DFT results

FSG dielectric (SiOF) with [F] = 7 at.% (Si₃₆F₈O₆₈), one NO molecule, transition-state structure in the ring of 8 Si and 8 O forming one cell's limiting constriction, whose centre lies 2.41 Å from the nearest atom of the undistorted network, shortest contact 2.66 Å from guest N to host O by r2SCAN+rVV10 (remark: the glass is a bond-switching model; the search can miss sites where the gas takes an electron or reacts) => net Bader charge on the molecule -0.04 e, guest-to-free-molecule spin moment ratio 0.99, bond length r of the molecule 1.170 angstrom, max. atomic displ. (host atoms) 0.27 angstrom, glass-network distortion energy ΔE_dist 0.13 eV
the reaction POF3* → PF2O* + F* on Ir(111) by harmonic transition-state theory on r2SCAN+rVV10//rev-vdW-DF2 (remark: the same calculation in rev-vdW-DF2 missed its lab check on barriers) => log10(k1/s⁻¹), forward step, T = 200 °C 9.0, log10(k1/s⁻¹), forward step, T = 300 °C 9.6, log10(k1/s⁻¹), forward step, T = 400 °C 10.1, log10 of the reverse reaction rate per site in s⁻¹ at unit coverages and 300 °C 2.9, log10 of the reactive sticking probability at 300 °C -2.1
CH₃C(O)CC(CH₃)O(ads) → CH₃CCC(CH₃)O(ads) + O(ads) on NiAl(110) with mixed Al/Ni termination by RPBE//rev-vdW-DF2 (remark: not checked against measurements) => surface reaction energy ΔE, each adsorbate in its own cell 0.07 eV
In-Ga-Zn oxide (amorphous, 1:1:2 metal atomic ratio), H atom (of a hydroxyl; nearest O at 0.981 and 1.95 Å; its O has Ga at 1.88 Å (which has 4 O), Zn at 2.04 Å (4 O)) at interstitial H (charge +1; as a hydroxyl; nearest metals Ga at 2.3 Å, Zn at 2.4 Å, Ga at 2.7 Å, Zn at 2.9 Å and Ga at 3.6 Å) by LAK on r2SCAN geometries (remark: such values missed their lab check, which had only other elements; a learned potential made the glass) => quadrupolar coupling C_Q(²H) 0.246 MHz, η (EFG) 0.13
a-HfO₂ with F coverage of 6.7 nm⁻², C atom (bonded to 3 H and N; one of 2 alike) of intact adsorbed SiMe3(NMe2), at a coverage of 0.84/nm² by PBEsol ΔSCF on r2SCAN+rVV10 geometries (remark: its lab check passed, but had no case like this; one small patch, and a learned potential made the glass; the surface is metastable, as it has a lower form) => C 1s core-electron binding energy (CEBE) from the adsorbate-free substrate's vacuum level on a scale anchored to one measured line 291.30 eV
VCoB₃ [Cmcm], geometry optimized at the r²SCAN level, axis convention c < a < b by DFT-r2SCAN => specific Sharvin conductance, (111) plane 0.614 ×10¹⁵ S/m²
bare W(110), reaction [C2H3O2]* + Mo(PhEt)2 → [C2H3O2]Mo(PhEt)* + PhEt (Mo(PhEt)2 = bis(ethylbenzene)molybdenum) at a full inhibitor layer of acetic acid (bound by AcOH → C2H3O2* + ½ H2; 7.4 per nm²), less one molecule per cell,, 1.48 nm² cell, gas at 10 Pa by transition-state theory on r2SCAN+rVV10 (remark: not checked against measurements; from a constrained structure, not a true saddle; the top may be a constrained point on the way into the layer; the true top may be higher; with estimated vibrations) => log10(A / s⁻¹) for the reaction from the adsorbed state at 250 °C 11.6, log10(k/s⁻¹) from the adsorbed state at 250 °C -17.1
amorphous In-Ga-Zn oxide (In:Ga:Zn = 1:3:2), O atom (neighbours Ga at 1.85 Å (which has 4 O), Ga at 1.85 Å (4 O), Zn at 1.89 Å (3 O); 2.84 Å from the defect) at an O vacancy (charge 0; the missing O was bonded to 2 Ga and 1 Zn; nearest metals Ga at 1.5 Å, Ga at 1.8 Å, Zn at 2.7 Å, Ga at 3.4 Å and Zn at 3.5 Å) by LAK ΔSCF on r2SCAN geometries (remark: not checked against measurements; a learned potential made the glass) => O 1s binding energy relative to the average for oxygen in the defect-free film 0.78 eV
RuAl(110) with 4.0 F per square nanometre adsorbed on its terrace, etch step *AlF + *F → AlF2(g) (the Al is an adatom, and takes F from the terrace), surface area of 1.00 nm² per cell by r2SCAN+rVV10 (remark: not checked against measurements; a higher saddle may lie on the way; its electronic state is in doubt; r2SCAN+rVV10's magnetism here may be an artefact; the open-shell product is less sure) => maximum energy climb along the path through desorption, from any state to a later one 3.44 eV
Si(001)-2x1:H containing one Sb atom in the subsurface position right below the reaction site, reaction H* + H* → H2(g) (recombinative desorption) at the two atoms of one dimer (Si-H and Si-H), A = 2.36 nm² per surface cell by RPBE//r2SCAN+rVV10 (remark: not checked against measurements) => energy of reaction to the separated products 0.94 eV, ΔEr to the adsorbed product state, prior to desorption 0.98 eV, desorption energy E_des (gaseous product) -0.04 eV
gaseous Si(O)H2, name: dihydridooxosilicon by ωB97M-V//ωB97X-D3(BJ) (remark: not checked against measurements) => vertical electron affinity 0.26 eV, EA (adiabatic) 0.73 eV, vertical detachment energy (VDE) of the anion 1.51 eV
N on O's site in amorphous In-Ga-Zn oxide (In:Ga:Zn = 1:2:1), at an O site originally bonded to Ga at 1.88 Å, Ga at 1.93 Å, Ga at 1.98 Å by HSE06 (relaxed in HSE06) (remark: a learned potential made the glass; not checked against measurements, and a related check on crystals missed; the RPA puts such levels lower in energy; one site in one model; includes a lasting rearrangement of the glass) => (+/-) level's depth below the conduction band minimum 0.96 eV